DFT results

According to r2SCAN+U, Ni5GeO4(BO3)2 (space group Pmc21) has an atomic volume of 9.3 Å3/atom.

According to HSE06 hybrid DFT, NiGeO3 (space group Pmma) has a theoretical minimum direct energy gap of 3.11 eV.

At the r2SCAN meta-GGA level, Y3Cu2Al (space group P4/mmm) shows a formation enthalpy of -0.30 eV/atom.

According to r2SCAN meta-GGA, Cs2AgMg2F7 (space group I4/mmm) has an electric field gradient (EFG) Vzz at cesium nuclei of 6.07 ×10²¹ V/m², a quadrupole asymmetry parameter for cesium of 0.00, a magnitude of CQ(Cs) of 0.504 MHz, a highest Cs NQR frequency of 0.108 MHz, an electric field gradient (EFG) Vzz at silver nuclei of -0.051 ×10²¹ V/m² and a quadrupole asymmetry parameter for silver of 0.00.

At the r2SCAN meta-GGA level, K2PbP2O7 (space group P-1) shows a theoretical band gap of 4.86 eV.

According to r2SCAN meta-GGA, ScTi5Fe6 (space group Immm) has a first-neighbor distance r(Ti–Fe) of 2.50 Å and a first-neighbor distance r(Sc–Fe) of 2.60 Å.

According to r2SCAN + SOC, YVO4 (yttrium orthovanadate) (space group Cmcm) has a spin splitting of the valence band of 0.00 meV, a valence-band spin-splitting coefficient α of 0.00 eV Å, a conduction band spin-splitting energy of 0.00 meV and a conduction-band spin-splitting coefficient α of 0.00 eV Å.

According to r2SCAN meta-GGA, Sc3NiCu2 (space group Cmmm) has an atomic volume of 16.5 Å3/atom.

At the r2SCAN meta-GGA level, VFe2Pd5 (space group Pbam) shows an electric field gradient (EFG) Vzz at vanadium nuclei of 0.86 ×10²¹ V/m², a quadrupole asymmetry parameter for vanadium of 0.01, a magnitude of CQ(V) of 1.09 MHz, a highest V NQR frequency of 0.233 MHz, an electric field gradient (EFG) Vzz at iron nuclei of 1.53 ×10²¹ V/m² and a quadrupole asymmetry parameter for iron of 0.45.

According to r2SCAN+rVV10, Cs2TlVSe4 (space group I-42m) has a theoretical lowest direct energy gap with spin–orbit effects of 1.84 eV.

According to r2SCAN meta-GGA, Ba7Pt2Au2In (space group I4/mmm) has a formation enthalpy of -0.63 eV/atom.

According to r2SCAN meta-GGA, Ir5Ga4Al (space group P4/mmm) has a first-neighbor distance r(Ir–Al) of 2.59 Å and a first-neighbor distance r(Ir–Ga) of 2.60 Å.

According to r2SCAN meta-GGA, Zr3TaSi2 (space group Fmm2) has a smallest silicon–silicon separation d_min of 2.62 Å, a first-neighbor distance r(Ta–Si) of 2.74 Å and a first-neighbor distance r(Zr–Si) of 2.76 Å.

At the r2SCAN+U level, Co(VO)2(PO4)2 (space group P21/c) shows an O 2p orbital occupancy per atom of 5.0 and an occupied O 2p band centre relative to the VBM of -4.14 eV.

At the r2SCAN meta-GGA level, TiRhGa2 (space group Cmcm) shows a reflectivity at 450 nm of 49 %, a reflectivity at 550 nm of 49 %, a reflectivity at 633 nm of 54 % and a reflectivity at 650 nm of 54 %.

At the r2SCAN meta-GGA level, NdNi5Sn (space group P63/mmc) shows an average Bader charge of Nd of 1.48 e, an average Bader charge of Ni of -0.32 e and an average Bader charge of Sn of 0.14 e.

According to r2SCAN meta-GGA, Ca3C3Se (space group P1) has a bulk modulus B0 of 57 GPa.

According to r2SCAN meta-GGA, Fe4Ni3Pt (space group Pmma) has a mean Fe Bader volume of 10.6 Å^3, a mean Ni Bader volume of 11.8 Å^3 and a mean Pt Bader volume of 17.8 Å^3.

According to r2SCAN+rVV10, NaGaP2Se6 (space group P-31c) has an electric field gradient (EFG) Vzz at sodium nuclei of -0.164 ×10²¹ V/m², a quadrupole asymmetry parameter for sodium of 0.00, a magnitude of CQ(Na) of 0.411 MHz, a highest Na NQR frequency of 0.206 MHz, an electric field gradient (EFG) Vzz at gallium nuclei of -1.24 ×10²¹ V/m² and a quadrupole asymmetry parameter for gallium of 0.00.

At the r2SCAN meta-GGA level, SrYCu10 (space group Pmmm) shows an electronic density of states at the Fermi level N(EF) of 0.46 per eV per atom.

At the r2SCAN meta-GGA level, Y8Ru (space group P-62m) shows an atomic volume of 30.1 Å3/atom.

According to r2SCAN+rVV10 shifted to the HSE06 gap, C22H32MnN12O10 (space group P-1) has a long-wavelength limit of the optical refractive index n∞ of 1.70, an electronic part of the relative permittivity (εel) of 2.88, a n(589 nm) of 1.73, a long-wavelength birefringence of 0.366, a 589 nm birefringence of 0.398 and an Abbe number of 33.

According to r2SCAN+rVV10, Sn5Po6 (space group C2/m) has a N(EF) with SOC of 0.43 per eV per atom.

According to r2SCAN meta-GGA, Sr2ZnPtO6 (space group P21/c) has an atomic volume of 12.4 Å3/atom.